Computed values

MgGaAlO₄ [Imma, no. 74]
functional: TASK
calculated direct–fundamental bandgap difference (TASK): 0.00 eV

Nb₅Ge₃B [P6₃/mcm, no. 193]
functional: DFT-r2SCAN
total magnetic moment per atom: 0.00 μB per atom

Cu2S [Fm-3m]
functional: DFT-r2SCAN
compression modulus: 109 GPa

K₃LuF₆ [Ia3̄, no. 206]
functional: r²SCAN+rVV10
G-modulus: 13 GPa
tensile modulus: 34 GPa

NaTi2O3 [P-3m1]
functional: DFT-r2SCAN
calculated E_gap: 0.00 eV

niobium digermanide (NbGe₂) [P6₂22, no. 180], hydrogen interstitial
functional: DFT-r2SCAN
Δμ_tot of the cell upon incorporation of a single H atom: 0.00 Bohr magnetons

LaPtSi [I4₁md, no. 109]
functional: DFT-r2SCAN
G-modulus: 39 GPa
tensile modulus: 106 GPa

Hf2V2Si3 [P21/c], (21-1) surface
functional: DFT-r2SCAN
work function Φ: 4.40 eV

spinel zinc gallium oxide [Fd3̄m, no. 227]
functional: DFT-HSE06
calculated minimum direct energy gap: 4.61 eV
calculated electronic band gap E_g with SOC included: 4.40 eV

gallium orthotantalate (GaTaO₄) [C2/m, no. 12], (001) facet, against: SiC
functional: band alignment (HSE06, as a correction to r²SCAN)
electron barrier height Φ_e from cubic SiC calculated with HSE06: 1.97 eV
E_v(cubic SiC) − E_v at the HSE06 level: 1.66 eV
HSE06 limiting barrier height for carriers from cubic SiC at the most stable facet: 1.66 eV

NaSnP [P6₃mc, no. 186]
functional: HSE06, on the structure from r²SCAN+rVV10
high-frequency dielectric constant (HSE06): 8.99

Cs2P2S6 [Immm], start: r²SCAN
functional: GW (G0W0@r²SCAN)
calculated E_gap: 4.15 eV

TiWO5 [C2]
functional: r²SCAN+U
calculated minimum direct energy gap: 2.81 eV

Tc₃NiPd₂ [P6₃/mmc, no. 194]
functional: DFT-r2SCAN
G-modulus: 102 GPa
tensile modulus: 270 GPa

Li2H3IO6 [Cm]
functional: r²SCAN+D4
compression modulus: 54 GPa

Pd₁₁Se₁₀ [P4/mmm, no. 123], (100) facet
functional: DFT-r2SCAN
remark: on the PdSe4 side of (100), next to Pd
energy barrier for dissociating gaseous CH₄ on the surface (r²SCAN): 1 eV
dissociation barrier of adsorbed CH₄ (r2SCAN): 1.11 eV
CH₄ dissociation TS energy (r2SCAN): 1.00 eV
r2SCAN dissociative adsorption energy of CH₄ (adjacent fragments): 0.80 eV